First-principles data

We ran HSE06 on the Ga_{Hf}–Si_{Hf} pair in hafnium zirconium oxide (HfZrO4) (Pc) (polar orthorhombic phase, Hf and Zr in alternate (001) planes, charge 0, spin 1/2, about C1 symmetry, nucleus: Zr with 7 O at 2.01 to 2.39 Å, 2.39 Å from the atom with the most spin) (remark: a lower, rearranged state exists; the isotropic part is numerically unsure by about 3 MHz; the isotropic part lacks core polarization) and found that its ⁹¹Zr principal hyperfine coupling constant of smallest magnitude is 2.84 MHz, its intermediate-magnitude principal value of the ⁹¹Zr hyperfine tensor is 3.76 MHz and its largest-magnitude principal value of the ⁹¹Zr hyperfine tensor is 3.99 MHz.
We ran HSE06 on the Al_{Zr}–Ga_{Zr} pair in monoclinic ZrO2 (P21/c) (charge -1, spin 1/2, about C1 symmetry, nucleus: Zr with 7 O at 2.05 to 2.35 Å, 4.89 Å from the atom with the most spin) (remark: this charge is never the stable one; the isotropic part is numerically unsure by about 3 MHz; the isotropic part lacks core polarization) and found that its ⁹¹Zr principal hyperfine coupling constant of smallest magnitude is -1.92 MHz, its intermediate-magnitude principal value of the ⁹¹Zr hyperfine tensor is -1.97 MHz and its largest-magnitude principal value of the ⁹¹Zr hyperfine tensor is -3.15 MHz.